Simulation summary

formula	system	theory	remark	result
amorphous SiO2 with 4.1×10¹⁴ OH/cm²	reaction O-H* + O-Mn(iPr-amd)* → (O)2Mn* + HiPr-amd (later ligand exchange; following O-H* + Mn(iPr-amd)2 → O-Mn(iPr-amd)* + HiPr-amd; the grafted Mn is bonded to one O and one OH of the surface; iPr-amd = N,N'-diisopropylacetamidinato), 1.45 nm² cell	HSE06-D3(BJ)//r2SCAN+rVV10	r2SCAN+rVV10 missed its lab check on barriers; a second program differs on some of this step's energies; one patch of a glass that a learned potential made	activation barrier 0.16 eV; reverse barrier (from the adsorbed products) 0.55 eV; overall barrier (largest rise from any state to a later one, desorption included) 1.92 eV
bare GaAs(110)	reaction H2S → SH* + H* (dissociative adsorption), 1.35 nm² cell	ωB97M-V//r2SCAN+rVV10	r2SCAN+rVV10 missed its lab check on barriers	activation barrier (from the adsorbed state) 1.18 eV; transition-state energy (relative to the separated reactants) 0.43 eV; reverse barrier 1.36 eV
a-Si2N2O (1.7 NH2 nm⁻², 3.4 OH nm⁻², 3.4 NH nm⁻²)	etch step (*NH)(*O)Si(OH)2 + H2O(g) → (*NH)Si(OH)3 + *OH (H2O breaking the Si-O back bond; once the site has reacted with 1 H2O), at the Si that starts bonded to O at 1.62, O at 1.63, O at 1.66 and N at 1.71 Å, whose 1.66 Å bond breaks, 1.18 nm² cell	RPBE//r2SCAN+rVV10	r2SCAN+rVV10 missed its lab check on barriers; its edge-sharing tetrahedra may be unusually reactive; one patch of a glass that a learned potential made; one site of one small amorphous model; the surface is metastable, as it has a lower form	activation barrier (from the adsorbed state) 2.28 eV; transition-state energy (relative to the separated reactants) 1.85 eV; reverse barrier 1.37 eV; overall barrier (largest rise from any state to a later one) 2.28 eV
adsorbate-free GaSb(110)	reaction NH3(g) → NH2* + H* (dissociative adsorption; NH2 goes to the Ga atom and H to the Sb atom) at two bonded surface atoms (bare Ga and bare Sb), 1.58 nm² cell	r2SCAN+rVV10	this method missed its lab check on barriers	activation barrier (from the adsorbed state) 2.13 eV; transition-state energy (relative to the separated reactants) 0.91 eV; reverse barrier 0.65 eV
chlorinated α-Al2O3(0001), with 5.1 terminal Cl and 5.1 bridging OH per nm²	reaction O-H* + ZrCp(NMe2)3 → O-Zr(C5H5)(NMe2)2* + HNMe2 (first ligand exchange), 1.37 nm² cell	RPBE//r2SCAN+rVV10	r2SCAN+rVV10 missed its lab check on barriers; a higher saddle may lie on the way; a lower path may exist; the saddle covers only a later part of the step	activation barrier (from an intermediate) 6.10 eV; transition-state energy (relative to the separated reactants) 4.75 eV
β-Si3N4(0001) with 6.0 NH2 and 6.0 NH per nm²	etch step (*N)SnF3 + HF(g) → *NH + SnF4(g) (HF breaking the last Sn-N back bond; once the site has reacted with 2 HF; Sn in place of the reacting Si atom; the site also has a dative bond to *NH; the site also has a dative bond to *NH2), 1.50 nm² cell	RPBE//r2SCAN+rVV10	r2SCAN+rVV10 missed its lab check on barriers	activation barrier (from the adsorbed state) 1.37 eV; overall barrier (largest rise from any state to a later one, desorption included) 1.37 eV
bare GaP(110) surface	etch step (*Cl)2(*PH)GaCl → the surface without it + GaCl3(g) (GaCl3 leaving; once the site has reacted with 3 HCl), 1.25 nm² cell	r2SCAN+rVV10	not checked against measurements; no saddle was found	activation barrier 1.86 eV
I/Si(100)-(2×1) with I-Si-Si-I dimers	etch step (*Si)2(*SiI)SiI + H2O(g) → (*Si)2(*SiI)Si(OH) + HI(g) (H2O replacing I), 1.18 nm² cell	RPBE//r2SCAN+rVV10	r2SCAN+rVV10 missed its lab check on barriers; a higher saddle may lie on the way; includes the strain of a crowded layer	activation barrier (from the adsorbed state) 1.23 eV; transition-state energy (relative to the separated reactants) 1.28 eV; reverse barrier (from the adsorbed products) 1.65 eV; overall barrier (largest rise from any state to a later one, desorption included) 1.28 eV